Computed values

| Crystal | Case | Functional | Remark | G_rel of the reactant complex (RC) at 25 °C, with the infinitely separated reactants set to zero [kJ mol⁻¹] | G(TS1) − ΣG(isolated reactants) at 25 °C (Si–O bond formation and 2 H transfers) [kJ mol⁻¹] | ΔG of the adduct intermediate with respect to the separate reactants at 25 °C [kJ mol⁻¹] | Gibbs free energy of TS2 (H–O formation, Si–H and O–O cleavage, H transfer) relative to the separated reactants at 25 °C [kJ mol⁻¹] | Free energy of the product complex with respect to the isolated reactants at 25 °C [kJ mol⁻¹] |
|---|---|---|---|---|---|---|---|---|
| the aqueous oxidation of the Si-H bond of Si-H on the dimer of a nine-atom cage cut from Si(100) and capped with H (a cluster model of silicon) by H2O2 with F⁻ | 3 further explicit waters, etchant at 1 mol/L, its parts already together, multistep oxidation | LC-ωPBE-D3(BJ)/SMD//B3LYP-D4 | this method missed its lab check | 19.7 | 87.2 | 85.6 | 154.8 | -383.6 |